First-principles data

Formula & Symmetry & Case & Functional & Result \\
\hline
Al2CoY & Cmcm & using the YCoIn2 cell parameters & PBEsol & frequency of the lowest Γ-point optical mode (negative values denote imaginary frequencies) 91.01 cm-1 \\
AgHfZr & P4/nmm & - & r2SCAN & density 10.01 g/cm3; mean nearest-neighbor separation 3.023 Å; cell parameter a 3.138 Å; lattice parameter c 12.72 Å; ⟨d_NN⟩ (Hf site, 14-fold coordination) 3.321 Å \\